With r²SCAN, we obtain for the (201) Co₂Ni₅ surface in C2/c (remark: on (201), nearest to Ni) a final-state energy for H₂O dissociation onto adjacent sites (r2SCAN) of -1.06 eV.
With r²SCAN, we obtain for the (111) FeNi₃Si₈ surface in Pm3̄m (remark: on (111), O next to Si, H to Ni and Si) a final-state energy for H₂O dissociation onto adjacent sites (r2SCAN) of -0.86 eV.
Calculations on the (010) Ta₂Nb₄AuBi surface in Cmcm with r²SCAN (remark: on (010), O next to Au, H to Au and Nb) yield a final-state energy for H₂O dissociation onto adjacent sites (r2SCAN) of 1.24 eV.
Calculations on the (111) IrCu surface in Fd3̄m with r²SCAN (remark: on the IrCu3 side of (111), next to Cu and Ir) yield a final-state energy for H₂O dissociation onto adjacent sites (r2SCAN) of -0.79 eV.
With r²SCAN, we obtain for the (100) TiTa₃C₄ surface in Pm3̄m (remark: on the TiTaC2 side of (100), O next to Ta, H to C) a final-state energy for H₂O dissociation onto adjacent sites (r2SCAN) of -0.83 eV.
Calculations on the (010) TaNbBC surface in Cmcm with r²SCAN (remark: on the Nb side of (010), next to Nb) yield a final-state energy for H₂O dissociation onto adjacent sites (r2SCAN) of -3.05 eV.
With r²SCAN, we obtain for the (0001) MgPt₃TlSb surface in P6₃/mmc (remark: on the MgSb side of (0001), nearest to Mg and Pt) a final-state energy for H₂O dissociation onto adjacent sites (r2SCAN) of -0.10 eV.
Calculations on the (0001) Zr₈N₉ surface in P3̄m1 with r²SCAN (remark: on (0001), O next to Zr, H to N) yield a final-state energy for H₂O dissociation onto adjacent sites (r2SCAN) of -1.22 eV.